We ran HSEsol on Mn$_{2}$CuCrO$_{4}$F$_{4}$ (Immm) and found that its largest spin moment on one atom is 3.459 μB.